MACE-MPA-0 (machine-learned potential) run on tetragonal Zr6MnNi intermetallic (I4/mmm) finished: lowest optical-branch frequency at the BZ center (negative for an imaginary mode) = 75.75 cm-1
PBEsol run on orthorhombic Sr2Co3Ag4 intermetallic (Fmmm) (remark: not the ground state) finished: lowest optical-branch frequency at the BZ center (negative for an imaginary mode) = 36.74 cm-1
PBEsol run on wolframite-type GaTaO4 (P2/c) finished: lowest optical-branch frequency at the BZ center (negative for an imaginary mode) = 113.3 cm-1, average ε_∞ = 5.076, orientationally averaged refractive index in the long-wavelength limit = 2.253
vdW-DF2 run on tetragonal ZrCdAl2 intermetallic (P4/mmm) finished: lowest optical-branch frequency at the BZ center (negative for an imaginary mode) = 104.1 cm-1
PET-MAD-S 1.6 (machine-learned potential) run on monoclinic CuGe2P3 (Cc) finished: lowest optical-branch frequency at the BZ center (negative for an imaginary mode) = 72.70 cm-1
PBEsol run on trigonal Ir7Fe2 intermetallic (P-31m) (remark: not the ground state) finished: lowest optical-branch frequency at the BZ center (negative for an imaginary mode) = 89.48 cm-1
PBEsol run on tetragonal TiNi2Zn intermetallic (P4/mmm) finished: lowest optical-branch frequency at the BZ center (negative for an imaginary mode) = 167.5 cm-1
LDA+SOC run on CsKCa2Bi2 (P4mm) finished: lowest optical-branch frequency at the BZ center (negative for an imaginary mode) = 43.66 cm-1
PBEsol run on tetragonal lithium orthoniobate (Li3NbO4) (I-42m) finished: lowest optical-branch frequency at the BZ center (negative for an imaginary mode) = 245.5 cm-1, average ε_∞ = 3.230, orientationally averaged refractive index in the long-wavelength limit = 1.797, extraordinary minus ordinary refractive index = -0.013
rVV10 run on cubic LiZrRhPb intermetallic (F-43m) finished: lowest optical-branch frequency at the BZ center (negative for an imaginary mode) = 139.3 cm-1
MACE-MPA-0 (machine-learned potential) run on hexagonal AuTi4AsN2 (P-6m2) finished: lowest optical-branch frequency at the BZ center (negative for an imaginary mode) = 63.91 cm-1
MACE-MPA-0 (machine-learned potential) run on monoclinic RhCoNi2Ag2 intermetallic (Cm) finished: lowest optical-branch frequency at the BZ center (negative for an imaginary mode) = 72.99 cm-1
PET-OMat-S (machine-learned potential) run on tetragonal Co3Mn2Al2Ni intermetallic (P-4m2) finished: lowest optical-branch frequency at the BZ center (negative for an imaginary mode) = 144.0 cm-1
r2SCAN run on tetragonal CuFeBi intermetallic (P4/nmm) finished: lowest optical-branch frequency at the BZ center (negative for an imaginary mode) = 65.39 cm-1
Stillinger-Weber (force field) run on rhombohedral ordered Cd0.8Hg0.2S0.2Te0.8 (R3m) finished: lowest optical-branch frequency at the BZ center (negative for an imaginary mode) = 28.99 cm-1
SG4 run on tetragonal Sc2NiIn8 intermetallic (P4/mmm) finished: lowest optical-branch frequency at the BZ center (negative for an imaginary mode) = 52.75 cm-1
MACE-MPA-0 (machine-learned potential) run on Lu2TaNbN4O2 (Pm) finished: lowest optical-branch frequency at the BZ center (negative for an imaginary mode) = 59.55 cm-1
rVV10 run on triclinic ordered Sn2Ge2H3Cl5 (P-1) finished: lowest optical-branch frequency at the BZ center (negative for an imaginary mode) = 26.29 cm-1
rVV10 run on tetragonal Mn3FePd4 intermetallic (P4/mmm) (remark: not the ground state) finished: lowest optical-branch frequency at the BZ center (negative for an imaginary mode) = 66.32 cm-1
rev-vdW-DF2+U run on GeTiO3 (Pm-3m) finished: lowest optical-branch frequency at the BZ center (negative for an imaginary mode) = -211.5 cm-1, optical absorption threshold at 10 per micron = 2.954 eV, reflectance R at λ = 589 nm = 30.57 %, optical constant n at 589 nm = 3.473, absorption index k at 589 nm = 0.012, optical constant n at 193 nm = 1.348
PET-OMat-S+D3(BJ) (machine-learned potential) run on trigonal tin platinum sulfide Sn2PtS6 (P-3m1) finished: lowest optical-branch frequency at the BZ center (negative for an imaginary mode) = 28.93 cm-1
LDA run on trigonal strontium zinc oxide Sr2ZnO3 (P-3m1) finished: lowest optical-branch frequency at the BZ center (negative for an imaginary mode) = 64.85 cm-1
rVV10 run on monoclinic C2N4O4S3 (C2/c), at 3 GPa finished: lowest optical-branch frequency at the BZ center (negative for an imaginary mode) = 55.48 cm-1
PBEsol run on orthorhombic NpPt intermetallic (Cmcm) finished: lowest optical-branch frequency at the BZ center (negative for an imaginary mode) = 51.10 cm-1
MACE-MPA-0 (machine-learned potential) run on MoOs3 (Pmmn) finished: lowest optical-branch frequency at the BZ center (negative for an imaginary mode) = 105.5 cm-1
rev-vdW-DF2 run on HfTi2S2Se4 (P3m1) finished: lowest optical-branch frequency at the BZ center (negative for an imaginary mode) = 23.30 cm-1
PBEsol run on PuCo2 (Fd-3m) (remark: doubtful) finished: lowest optical-branch frequency at the BZ center (negative for an imaginary mode) = 94.74 cm-1
SevenNet-0 (machine-learned potential) run on monoclinic CoPt2Ni8 intermetallic (C2/m) finished: lowest optical-branch frequency at the BZ center (negative for an imaginary mode) = 87.29 cm-1
PET-MAD-S 1.6 (machine-learned potential) run on cubic magnesium gallium nitride Mg2Ga6N (Fm-3m) finished: lowest optical-branch frequency at the BZ center (negative for an imaginary mode) = -186.1 cm-1
HSE06 run on tetragonal FeNiAl2 intermetallic (P4/mmm) finished: lowest optical-branch frequency at the BZ center (negative for an imaginary mode) = 198.7 cm-1
r2SCAN run on Mn3FeHg2Al2 (Fmmm) (remark: doubtful) finished: lowest optical-branch frequency at the BZ center (negative for an imaginary mode) = 68.09 cm-1
SevenNet-0 (machine-learned potential) run on trigonal sodium titanium chloride NaTi2Cl6 (P-31m) finished: lowest optical-branch frequency at the BZ center (negative for an imaginary mode) = 46.08 cm-1